Computed values

HSE06 predicts that p-type carriers in half-Heusler DyNiSb has a Seebeck coefficient at 600 K and a carrier concentration of 1e+18 cm⁻³ of 254 uV/K, a Seebeck coefficient at 600 K and a carrier concentration of 1e+19 cm⁻³ of 329 uV/K, a Seebeck coefficient at 600 K and a carrier concentration of 1e+20 cm⁻³ of 157 uV/K and a Seebeck coefficient at 600 K and a carrier concentration of 1e+21 cm⁻³ of 47 uV/K.